Simulation summary

r2SCAN+rVV10//rev-vdW-DF2 run on MoCl5(g) + 5 SiH(CH3)3(g) → Mo(s) + 5 SiCl(CH3)3(g) + (5/2) H2(g) (remark: this method missed its lab check, putting depositions too far uphill) finished: ΔE_rxn (electronic) = -4.60 eV, reaction free energy at 200 °C with each gas at 1 bar = -5.26 eV, reaction free energy at 300 °C with each gas at 1 bar = -5.38 eV, reaction free energy at 400 °C with each gas at 1 bar = -5.51 eV
DFT-r2SCAN run on amorphous In-Ga-Zn oxide (In:Ga:Zn = 1:3:6), O atom (bonded to 1 In and 3 Zn at 1.93 to 2.11 Å), defect-free, quenched sample 1 (remark: such values missed their lab check; a learned potential made the glass) finished: ¹⁷O C_Q = 2.28 MHz, η (EFG) = 0.37
LAK on r2SCAN geometries run on amorphous phase of In-Ga-Zn-O with 1:1:4 cation stoichiometry, O atom (bonded to 4 Zn; 3.29 Å from the defect) at interstitial H (charge -1; as H on metal; nearest metals Zn at 1.7 Å, In at 1.9 Å, Zn at 2.5 Å, In at 2.9 Å and Zn at 3.2 Å) (remark: such values missed their lab check; a learned potential made the glass; usually not the lowest form at this charge) finished: ¹⁷O C_Q = -1.14 MHz
rev-vdW-DF2 run on Al(CH3CH(CH2)CH3)2Cl adsorbed on Al/Co-terminated CoAl(110) (remark: this method missed its lab check on binding energies; some starts fell apart, so it may be short-lived) finished: harmonic ΔG_ads at 200 °C, 10 Pa = -0.67 eV, harmonic ΔG_ads at 300 °C, 10 Pa = -0.38 eV, harmonic ΔG_ads at 400 °C, 10 Pa = -0.08 eV
PBE0-D3(BJ)//ωB97X-D3(BJ) run on gas-phase dissociation ZrCpBr3 → ZrCpBr2 + Br (remark: not checked against measurements) finished: bond dissociation energy at 0 K = 4.02 eV
one-shot HSE06 on r2SCAN+rVV10 orbitals and geometries run on slab model of the orthorhombic Pca21 HfO2 (011) surface (free-standing, 8 cation layers), polar c axis, 1 O²⁻ moved from the negative face to the positive face per 1×2 surface supercell of 74 Å² (remark: not checked against measurements; the k-mesh can miss a band edge) finished: electron affinity of the P+ face measured from the bulk EC = 0.91 eV, χ (bulk CBM, P⁻ surface) = 1.13 eV
DFT-r2SCAN run on silica (SiO2) (space group P3121), cleavage along the (0001) plane, low-quartz structure, two oxygen-terminated surfaces formed by separating planes initially 0.54 Å apart (remark: on a k-mesh that may miss the band edges) finished: theoretical energy gap Eg with the separation across the cleavage plane rigidly increased by 0.15 Å = 6.40 eV, theoretical energy gap Eg with the separation across the cleavage plane rigidly increased by 0.3 Å = 5.98 eV, theoretical energy gap Eg with the separation across the cleavage plane rigidly increased by 0.45 Å = 5.48 eV, theoretical energy gap Eg with the separation across the cleavage plane rigidly increased by 0.5 Å = 5.29 eV, theoretical energy gap Eg with the separation across the cleavage plane rigidly increased by 0.6 Å = 4.90 eV, theoretical energy gap Eg with the separation across the cleavage plane rigidly increased by 0.8 Å = 4.13 eV
optB88-vdW//r2SCAN+rVV10 run on bare W(110) surface, reaction [C2H5O]* + Hf(NMe2)4 → NMe2* + [C2H5O]Hf(NMe2)3 (Hf(NMe2)4 = tetrakis(dimethylamido)hafnium) at a full inhibitor layer of ethanol (bound by EtOH → C2H5O* + ½ H2; 6.7 per nm²), 1.48 nm² of surface per supercell (remark: not checked against measurements; an inhibitor lifts off the surface, over an unknown barrier; an unconfirmed saddle) finished: TS energy relative to separated reactants = 1.66 eV, barrier height measured from the adsorbed state = 2.58 eV